Simulation summary

The band of the As-H stretch of AsH2 bonded to Si (2 modes per cell) at the reacting site after the step AsH3(g) → AsH2* + H* (at the two atoms of one dimer (bare Si and bare Si)) on clean Si(001)-2×1 (2.4 nm² cell) was studied in rev-vdW-DF2 (remark: the product may have lower forms), where its harmonic wavenumber (intensity-weighted mean) equals 2045 cm-1. Within r2SCAN+rVV10, the band of the bend of OH bonded to Si (mixed with the Si-O stretch of OH bonded to Si; motion of the slab's own bonds; the lower in wavenumber of 2 such; one mode per cell) at the reacting site before the step O-H* + SiPh(OMe)3 → O-SiPh(OMe)2* + MeOH on a-SiO₂ with 4.1 surface OH sites per nm² (cell area 1.5 nm²) (remark: such values missed their lab check in r2SCAN+rVV10; one small patch, and a learned potential made the glass; less sure, as it couples to atoms that were held) is found to have a harmonic wavenumber of 830 cm-1. Within RPBE at r2SCAN's lattice, a C_{Si}-P_{Si} pair in beta-N₄Si₃ (charge +1, Cs symmetry, local vibrational mode: the highest of 5, mainly a stretch of N-C) is found to have a harmonic wavenumber of 1274 cm-1. Within r2SCAN meta-GGA, a C_{O}-Mg_{Hf} pair in m-HfO₂ (charge +1, at a 3-fold site of O, C1 symmetry, local vibrational mode: the only one) (remark: its lab check passed, but had no case like this) is found to have a harmonic wavenumber of 1008 cm-1 and a harmonic wavenumber (¹³C in place of ¹²C at the defect's C) of 984 cm-1.